{"formula": "delafossite CuAlO2", "sg": "R-3m", "case": "zinc atom occupying a copper lattice site, 1 in 7", "xc": "PW91", "remark": "doubtful: it includes the strain energy of another functional's geometry", "energy of substitution [eV]": 0.60}
{"formula": "TaMoS2Se2", "sg": "P3m1", "case": "Cl substituting for Se (next to 3 Mo), 1 in 8", "xc": "PET-OMat-S (machine-learned potential)", "remark": "doubtful: it includes the strain energy of another functional's geometry", "energy of substitution [eV]": 0.32}
{"formula": "CdTe", "sg": "I-4m2", "case": "Ag substituting for Cd, under +0.75% of biaxial strain in the (001) plane, 1 in 16", "xc": "MACE-MPA-0+D3(BJ) (machine-learned potential)", "remark": "doubtful", "energy of substitution [eV]": 0.64}
{"formula": "Sr2PdO3", "sg": "Immm", "case": "gold atom occupying a palladium lattice site, 1 in 5", "xc": "DFT-PBEsol", "energy of substitution [eV]": 1.03}
{"formula": "Sc2InGaO6", "sg": "R3", "case": "Al substituting for Ga, 1 in 4", "xc": "PET-MAD-S 1.6 (machine-learned potential)", "energy of substitution [eV]": -2.85}
{"formula": "GeSi7", "sg": "Pm", "case": "In substituting for Ge (site 2 of 2), 1 in 4", "xc": "DFT-PBEsol", "remark": "doubtful", "energy of substitution [eV]": 1.25}
{"formula": "Zr2S3Se", "sg": "P3m1", "case": "iodine atom occupying a sulfur lattice site (site 1 of 3), 1 in 12", "xc": "PBE+D3(BJ)", "energy of substitution [eV]": 0.56}
{"formula": "WMo3S4Se4", "sg": "P3m1", "case": "tantalum atom occupying a molybdenum lattice site (site 1 of 3), 1 in 9", "xc": "PBE+D3(BJ)", "energy of substitution [eV]": -0.10}
{"formula": "Ga4Se3S", "sg": "P3m1", "case": "P substituting for Se (site 2 of 3), 1 in 12", "xc": "PET-OMat-S+D3(BJ) (machine-learned potential)", "energy of substitution [eV]": 1.35}
{"formula": "Lu2CoAl8", "sg": "Cmmm", "case": "La substituting for Lu, 1 in 6", "xc": "DFT-PBE", "remark": "doubtful: it includes the strain energy of another functional's geometry", "energy of substitution [eV]": 0.82}
{"formula": "ScAlTa2O8", "sg": "Imm2", "case": "niobium atom occupying a tantalum lattice site (site 2 of 2), 1 in 6", "xc": "DFT-PBEsol", "energy of substitution [eV]": 0.51}
{"formula": "Zn5Se2Te3", "sg": "F222", "case": "arsenic atom occupying a tellurium lattice site (site 1 of 2), 1 in 9", "xc": "DFT-PBE", "energy of substitution [eV]": 1.29}
{"formula": "rock-salt InP", "sg": "Fm-3m", "case": "carbon atom occupying a phosphorus lattice site, 1 in 16", "xc": "DFT-r2SCAN", "remark": "doubtful: it includes the strain energy of another functional's geometry", "energy of substitution [eV]": 3.28}
{"formula": "Ba7Ga4As9", "sg": "Pmmn", "case": "germanium atom occupying an arsenic lattice site (site 5 of 5), 1 in 18", "xc": "DFT-PBEsol", "remark": "doubtful", "energy of substitution [eV]": 1.46}
{"formula": "HfNb3C2N2", "sg": "P-6m2", "case": "S substituting for N, 1 in 8", "xc": "MACE-MPA-0 (machine-learned potential)", "energy of substitution [eV]": 1.45}
{"formula": "Ta2O5", "sg": "Cmmm", "case": "niobium atom occupying a tantalum lattice site, 1 in 8", "xc": "DFT-PBE", "energy of substitution [eV]": 0.48}